Task: estimate the hybrid DFT (HSE06) result for silicon at the hafnium position adjacent to an oxygen-site vacancy (Si_Hf–V_O) in ordered Hf0.5Zr0.5O2 in Pc, #7 (O position, neighbour shell 2 Hf + 2 Zr averaging 2.19 Å, spin moment 1 μB at q = +1, 0 μB at q = 0, metastable at q = 0) (remark: one charge is never the lowest (negative U); such values missed their lab check).
Answer: Franck–Condon energy EFC in final charge state +1, from the ground-state geometry of initial charge state 0 0.90 eV, Huang–Rhys factor on the q = +1 potential energy surface, starting from the q = 0 structure 23, effective phonon energy ħΩ in charge state +1, along the +1/0 configuration coordinate 31 meV, Franck–Condon energy EFC in final charge state 0, from the ground-state geometry of initial charge state +1 0.84 eV, Huang–Rhys factor on the q = 0 potential energy surface, starting from the q = +1 structure 22 and effective phonon energy ħΩ in charge state 0, along the +1/0 configuration coordinate 31 meV

Task: estimate the PBE0-D3(BJ)/SMD//B3LYP-D4 result for H2O2 oxidation of the Si-H bond in Si(NH2)3-H, a cluster model of hydrogen-rich nitride or polysilazane, in water (explicit solvation by 3 extra H2O, etchant conc. 1 M, nonconcerted oxidation, alternate mechanism to the lowest found) (remark: this method missed its lab check; the vibrations don't confirm a saddle).
Answer: Δ‡G at 25 °C (greatest increase from the reactants or any preceding local minimum) 81.9 kJ mol⁻¹

Q: What does DFT (r2SCAN) give for a Ga atom (bonded to 5 O; 3.36 Å from the defect) at an O vacancy holding one H (charge +1; as H on metal; the missing O was bonded to 3 In; nearest metals In at 2.0 Å, In at 2.1 Å, In at 2.3 Å, Zn at 2.8 Å and Ga at 3.3 Å) in a-InGaZnO (In:Ga:Zn = 3:1:1) (remark: not checked against measurements; a learned potential made the glass; includes a lasting rearrangement of the glass; without the cell's charged background, about 0.2 eV higher per unit of positive charge; with the core hole its sign may differ)?
A: The ΔEB(Ga 1s, initial state) with respect to the pristine-film Ga average is 0.03 eV and the Ga 1s BE shift (initial state only, same atom, defective minus pristine) is -0.06 eV.

Q: What does G0W0@ωB97X-D3(BJ)//ωB97X-D3(BJ) give for gaseous YCl3(OMe2) (name: trichloro(dimethyl ether)yttrium) (remark: not checked against measurements)?
A: The ionisation energy of occupied level 1, counted from the highest, degenerate levels grouped is 11.2 eV, the ionisation energy of occupied level 2, counted from the highest, degenerate levels grouped is 11.4 eV, the ionisation energy of occupied level 3, counted from the highest, degenerate levels grouped is 11.9 eV, the ionisation energy of occupied level 4, counted from the highest, degenerate levels grouped is 12.3 eV, the ionisation energy of occupied level 5, counted from the highest, degenerate levels grouped is 12.7 eV and the ionisation energy of occupied level 6, counted from the highest, degenerate levels grouped is 14.6 eV.

Q: What does LAK on r2SCAN geometries give for an In atom (bonded to 6 O; to 5 O without the defect; 3.27 Å from the defect) at interstitial H (charge -1; as H on metal; nearest metals Ga at 1.6 Å, In at 2.4 Å, In at 3.1 Å, In at 3.3 Å and Ga at 3.6 Å) in amorphous In-Ga mixed oxide with a molar In-to-Ga ratio of 3:1 (remark: such values missed their lab check, which had only other elements; a learned potential made the glass; usually not the lowest form at this charge; includes a lasting rearrangement of the glass)?
A: The ¹¹⁵In quadrupole coupling C_Q (eQV_zz/h) is 274 MHz.

Q: What does r2SCAN + T-matrix and Boltzmann transport give for iridium at the indium position (Ir_In) in indium gallium zinc oxide (ZnInGaO4) in R3m, #160 (ordered host, 1×10²⁰ defects per cm³ in charge state 0) (remark: this method missed its lab check; the real, disordered material conducts heat much less well)?
A: The in-plane (⊥ c) lattice thermal conductivity at 300 K is 25.8 W/mK and the c-axis lattice thermal conductivity κL at 300 K is 16.6 W/mK.

Q: What does hybrid DFT (HSE06) give for Si on Hf's site next to Ti on Hf's site in monoclinic HfO2 in P21/c (charge +1, spin 1/2, about C1 symmetry, nucleus: Hf with 7 O at 2.05 to 2.23 Å, 3.71 Å from the atom with the most spin) (remark: a lower, rearranged state exists)?
A: The N↑ − N↓ in the atom's Voronoi cell is -0.004 electrons and the Nd↑ − Nd↓ in the atom's PAW sphere is -0.004 electrons.

Q: What does hybrid DFT (HSE06) give for aluminum at the scandium position adjacent to an oxygen-site vacancy (Al_Sc–V_O) in cubic scandium oxide in Ia-3, #206 (ground-state configuration in each charge state) (remark: not checked against measurements)?
A: The relaxation volume of the defect with charge 0 is -7.6 Å³, the biaxial strain coefficient of the defect formation energy ((001) plane, tensile positive), lowest value over all orientations, charge state 0 is 83 meV/%, the (dE_f/dε_∥)_max over orientations, (001) biaxial strain, tension positive, q = 0 is 114 meV/%, the dE_f/dε for uniaxial stress ∥ [110] (ε > 0 in tension, q = 0, min. over orientations) is 25 meV/% and the highest slope of formation energy vs. tensile strain among defect orientations, uniaxial stress along [110], charge 0 is 57 meV/%.

Q: What does transition-state theory with Eckart tunneling on ωB97M-V//ωB97X-D3(BJ) give for RhCl3 + CH3CH2I → Rh(C2H5)Cl3I (gas phase, oxidative addition) (remark: this method missed its lab check on rates; a ground state's spin is unsure; needs a change of spin, so may be far slower; another path, which needs no crossing of spins, may set the rate; may be far slower at low pressure; backside and radical paths weren't searched)?
A: The log₁₀ k∞ at 100 °C (triplet PES, k∞ in cm³ molec⁻¹ s⁻¹) is -20.4, the log₁₀ k∞ at 200 °C (triplet PES, k∞ in cm³ molec⁻¹ s⁻¹) is -19.1, the log₁₀ k∞ at 300 °C (triplet PES, k∞ in cm³ molec⁻¹ s⁻¹) is -18.2 and the log₁₀ k∞ at 400 °C (triplet PES, k∞ in cm³ molec⁻¹ s⁻¹) is -17.5.

Q: What does rev-vdW-DF2 give for AlH2(Me-amd) adsorbed on Al-terminated NiAl(100) (Me-amd: N,N'-dimethylacetamidinate) (remark: this method missed its lab check)?
A: The adsorption energy, with more negative values meaning stronger binding is -3.70 eV and the ΔE_form (ref. Al(s), CH4(g), NH3(g), H2(g)) is 0.41 eV.

Q: What does r2SCAN on r2SCAN+rVV10 geometries give for intact adsorbed MeSH on clean (101) face of TiO2 in the anatase structure (coverage 0.86 × 10¹⁴ cm⁻²)?
A: The adsorption-induced vacuum level shift ΔE_vac (relative to the surface without adsorbate) is -0.56 eV.

Task: estimate the hybrid DFT (HSE06) result for manganese at the gallium position adjacent to a nitrogen-site vacancy (Mn_Ga–V_N) in wurtzite gallium nitride in P6_3mc, #186 (M_tot = 3 μ_B at q = +2, M_tot = 4 μ_B at q = +1).
Answer: configuration coordinate displacement ΔQ for the +2/+1 transition 2.01 amu^½ Å and largest shift in atomic position between the relaxed +2 and +1 charge states 0.17 Å